DFT results

Y4SiGe3O14 in Pm by HSE06 (remark: doubtful: it includes the strain energy of another functional's geometry) => energy of mixing from Y2Si2O7 and Y2Ge2O7 in the P21/m structure 1.942 meV/atom